Computed values

## SrCuCrAs2 [I-4m2]
HSE06 results
electronic density of states near the Fermi level (within about 0.2 eV): 0.279 states/eV per atom
degree of spin polarisation around E$_F$: 98.81 %
maximum site-projected spin moment: 3.417 μB

## ScIn2Se4 [R-3m], sheet, 2 layers
LDA results
electronic density of states near the Fermi level (within about 0.2 eV): 0.532 states/eV per atom

## AlMo$_5$Nb$_6$ [Immm], (0 0 1) facet, 20.3 Å thick
r²SCAN results
electronic density of states near the Fermi level (within about 0.2 eV): 0.726 states/eV per atom

## AuRh$_2$Y$_4$ [R$\bar{3}$m], (10$\bar{1}$1) facet, 4.1 Å thick
BEEF-vdW results
remark: doubtful
electronic density of states near the Fermi level (within about 0.2 eV): 1.071 states/eV per atom

## Cu$_6$Zn [R$\bar{3}$], (10$\bar{1}$1) facet, 12.7 Å thick
vdW-DF3-opt2 results
electronic density of states near the Fermi level (within about 0.2 eV): 0.310 states/eV per atom

## La$_2$PTe [R3m], (11$\bar{2}$0) facet, 8.5 Å thick
BEEF-vdW results
electronic density of states near the Fermi level (within about 0.2 eV): 0.628 states/eV per atom

## Ag2Te3 [Immm], (010) surface, 13.0 Å film
HSE06 results
remark: doubtful
electronic density of states near the Fermi level (within about 0.2 eV): 0.247 states/eV per atom

## MoV$_6$ [R$\bar{3}$]
PBEsol results
electronic density of states near the Fermi level (within about 0.2 eV): 1.431 states/eV per atom
G$_H$: 51.95 GPa
E$_{Hill}$: 144.0 GPa
elastic stiffness constant C$_{11}$: 270.2 GPa
elastic stiffness constant C$_{12}$: 172.2 GPa
elastic stiffness constant C$_{13}$: 181.3 GPa

## FeAs, (001) film, about 9 Å thick, with P for the outermost As
HISS results
electronic density of states near the Fermi level (within about 0.2 eV): 0.204 states/eV per atom
degree of spin polarisation around E$_F$: 43.55 %
maximum site-projected spin moment: 2.907 μB

## H$_5$La$_2$ [I4$_1$/amd], (1 1 0) facet, 5.8 Å thick
PBEsol results
electronic density of states near the Fermi level (within about 0.2 eV): 0.367 states/eV per atom

## SrSn2Ge2 [P-3m1]
r²SCAN results
electronic density of states near the Fermi level (within about 0.2 eV): 0.238 states/eV per atom

## CoFeNi$_2$Pt$_4$ [I4/mmm], (1 0 0) facet, 5.7 Å thick
HSE06 results
electronic density of states near the Fermi level (within about 0.2 eV): 0.392 states/eV per atom
degree of spin polarisation around E$_F$: -42.40 %
maximum site-projected spin moment: 3.679 μB

## PtTa$_2$ [I4/mcm]
LDA results
electronic density of states near the Fermi level (within about 0.2 eV): 0.742 states/eV per atom

## BaYPt2 [P4/mmm]
MS-PBEl results
electronic density of states near the Fermi level (within about 0.2 eV): 0.434 states/eV per atom
average electron speed at the Fermi level: 6.081 10⁵ m/s

## ZrV2Ga4 [I4/mmm], (101) surface, 12.0 Å film
LDA results
electronic density of states near the Fermi level (within about 0.2 eV): 0.706 states/eV per atom

## NiPt, (001)-oriented film, with a thickness of about 8 Å
LDA results
electronic density of states near the Fermi level (within about 0.2 eV): 1.847 states/eV per atom
degree of spin polarisation around E$_F$: -32.33 %
maximum site-projected spin moment: 0.715 μB

## Ir$_3$Rh$_2$ [I4/mmm], (1 1 0) facet, 7.6 Å thick
r²SCAN+SOC results
electronic density of states near the Fermi level (within about 0.2 eV): 1.494 states/eV per atom

## MgHf2Zr [P4mm], (110) surface, 8.8 Å film
r²SCAN results
electronic density of states near the Fermi level (within about 0.2 eV): 0.943 states/eV per atom

## AuTi, (100)-oriented film, thickness ~14 Å, Cu replacing the outermost Au atoms
HSE12s results
electronic density of states near the Fermi level (within about 0.2 eV): 0.456 states/eV per atom
degree of spin polarisation around E$_F$: 0.38 %
maximum site-projected spin moment: 1.537 μB

## Ba$_2$Cu$_4$Zn$_5$ [C2/m], (0 0 1) facet, 18.7 Å thick
BLYP results
electronic density of states near the Fermi level (within about 0.2 eV): 0.476 states/eV per atom

## La$_3$PSe$_2$ [Immm]
OFR2 results
electronic density of states near the Fermi level (within about 0.2 eV): 0.473 states/eV per atom

## Al$_5$AuRu$_4$ [P4/mmm]
LDA results
electronic density of states near the Fermi level (within about 0.2 eV): 0.532 states/eV per atom

## AuIn$_2$Pd [P$\bar{3}$m1], (10$\bar{1}$0) facet, 3.6 Å thick
r²SCAN+SOC results
remark: doubtful
electronic density of states near the Fermi level (within about 0.2 eV): 0.451 states/eV per atom

## Pt$_2$Ti, (010)-oriented film, thickness ~8 Å, Pd replacing the outermost Pt atoms
HSE06 results
remark: doubtful
electronic density of states near the Fermi level (within about 0.2 eV): 0.516 states/eV per atom

## BaNi$_3$ [P6$_3$/mmc], (11$\bar{2}$0) facet, 10.2 Å thick
r²SCAN results
electronic density of states near the Fermi level (within about 0.2 eV): 1.159 states/eV per atom

## SrTl$_3$ [Pm$\bar{3}$m], (1 1 1) facet, 14.1 Å thick
r²SCAN+SOC results
electronic density of states near the Fermi level (within about 0.2 eV): 0.472 states/eV per atom

## Bi$_2$CaRh [P4/nmm]
LDA results
electronic density of states near the Fermi level (within about 0.2 eV): 0.723 states/eV per atom

## CSiZr$_2$ [Pmn2$_1$], (1 0 0) facet, 6.4 Å thick
TM results
electronic density of states near the Fermi level (within about 0.2 eV): 0.449 states/eV per atom

## CuGe$_2$SrZn, (100)-oriented film, thickness: approx. 9 Å, indexing: ordered cell
PBEsol results
electronic density of states near the Fermi level (within about 0.2 eV): 0.479 states/eV per atom

## Ru$_5$Ta$_4$Zn [P4/mmm], (1 1 0) facet, 6.7 Å thick
HSE06 results
remark: doubtful
electronic density of states near the Fermi level (within about 0.2 eV): 0.541 states/eV per atom

## HfTi4N4 [I4/m], (001) surface, 6.3 Å film
r²SCAN+SOC results
electronic density of states near the Fermi level (within about 0.2 eV): 0.368 states/eV per atom

## SrLaAgIn [F-43m], (110) surface, 8.2 Å film
r²SCAN+SOC results
remark: doubtful
electronic density of states near the Fermi level (within about 0.2 eV): 0.785 states/eV per atom